[DFT-PBEsol] tetragonal WO3 [P4/ncc], (100) surface, 13.2 Å film: theoretical bandgap = 1.07 eV [experimental value: WO3 (P21/c): band gap 2.7 eV (n-type)]
[DFT-PBE] rutile tin(IV) oxide [#136]: theoretical bandgap = 1.06 eV [experimental value: band gap 3.7 eV (rutile, 0 K)]
[PW91] TaNbS4 [Cm], sheet, 2 layers: theoretical bandgap = 0.00 eV
[RPBE] HgCdSeTe [#160], (11-20) face, slab thickness = 8.9 Å: theoretical bandgap = 1.17 eV
[DFT-PBEsol] InAgNi [#156], (11-20) face, slab thickness = 6.6 Å: theoretical bandgap = 0.00 eV
[PBE+D4] indium(II) sulfide (InS) [#187], 2D sheet, 4-layer-thick film: theoretical bandgap = 1.08 eV [experimental value: bulk InS (orthorhombic, Pnnm): band gap 1.9 eV]
[HSE06@PBE] SnSi2 [#119], (100) face, 4.1 Å slab, dangling bonds saturated with H: theoretical bandgap = 2.05 eV
[DFT-PBE] AlTa [#65], (010) face, slab thickness = 6.3 Å: theoretical bandgap = 0.00 eV [experimental value: bulk AlTa (phase not stated): band gap 0 eV (metallic, no gap)]